| Crystal | Symmetry | Case | Theory | Result |
|---|---|---|---|---|
| NpSi2 | C2/c | neutral interstitial Si, 24-atom cell | hybrid DFT (HSE06) | density of states within about 0.4 eV of the Fermi energy 0.444 states/eV per atom; DOS spin polarization near EF -0.97 %; total spin moment per cell 0.583 μB; largest on-site spin moment 3.595 μB |
| Y2RuIn3 | P63/mmc | neutral In on the Ru site, 36-atom cell | DFT (r2SCAN) | density of states within about 0.4 eV of the Fermi energy 0.493 states/eV per atom |
| Si3C | P-1 | P at the Si position (site 5 of 6), 1 in 24 | GFN1-xTB (tight binding) | density of states within about 0.4 eV of the Fermi energy 0.194 states/eV per atom |
| Ta2W4PS9Se2 | P1 | middle pair | DFT (r2SCAN) | density of states within about 0.4 eV of the Fermi energy 0.388 states/eV per atom |
| Ba2MnZn2As2O2 | I4/mmm | neutral Ba-on-Mn antisite, 36-atom cell | DFT-LDA | density of states within about 0.4 eV of the Fermi energy 0.226 states/eV per atom; DOS spin polarization near EF -46.53 %; total spin moment per cell 12.71 μB; largest on-site spin moment 3.754 μB |
| B11 TiAu | - | - | HSE12 | density of states within about 0.4 eV of the Fermi energy 0.340 states/eV per atom |
| Cu8In3Sn | P3m1 | neutral In on the Cu site (site 1 of 4), 36-atom cell | DFT (PBEsol) | density of states within about 0.4 eV of the Fermi energy 0.268 states/eV per atom |
| W2TiMoS8 | P3m1 | neutral S vacancy (site 6 of 8), 48-atom cell | HSEsol | density of states within about 0.4 eV of the Fermi energy 0.098 states/eV per atom |
| Pd5SnP | P4/mmm | In at the Sn position, 1 in 4 | OFR2 | density of states within about 0.4 eV of the Fermi energy 0.362 states/eV per atom |
| MgTi4N5 | Immm | - | BEEF-vdW | density of states within about 0.4 eV of the Fermi energy 0.329 states/eV per atom |
| BaYP2O8 | P-3m1 | - | DFT (r2SCAN) | density of states within about 0.4 eV of the Fermi energy 0.766 states/eV per atom |
| AuCu5Ga2 | I4/mmm | Ni at the Cu position (next to 8 Cu and 4 Ga), 1 in 20 | r²SCAN+SOC | density of states within about 0.4 eV of the Fermi energy 0.303 states/eV per atom |
| Ag4Cu5 | P3m1 | Mg at the Ag position (site 2 of 4), 6.25% Mg | DFT (PBEsol) | density of states within about 0.4 eV of the Fermi energy 0.282 states/eV per atom |
| ordered Mg0.5Zn0.5Ga3 | P4/mmm | Al at the Ga position (next to 8 Ga, 2 Mg and 2 Zn), 1 in 24 | HISS | density of states within about 0.4 eV of the Fermi energy 0.313 states/eV per atom |
| TiMo3Te8 | Cm | neutral Te vacancy (site 2 of 4), 24-atom cell | DFT (r2SCAN) | density of states within about 0.4 eV of the Fermi energy 0.512 states/eV per atom |
| RuPtNi2Al4 | P4/mmm | - | optB86b-vdW | density of states within about 0.4 eV of the Fermi energy 0.386 states/eV per atom |